Calculated properties

Formula	Space group	Method	Remark	Formation enthalpy [eV atom⁻¹]
Ge6HfSe8	R-3	optB88-vdW	doubtful: it includes the strain energy of another functional's geometry	-0.43
Fe₅Ga	P4/mmm	optPBE-vdW	-	-0.03
Hg₂Cd₂SeTe₃	P3m1	LAK	-	-0.32
Zr₄LiC₂Bi	P-6m2	DFT-PBEsol	-	-0.56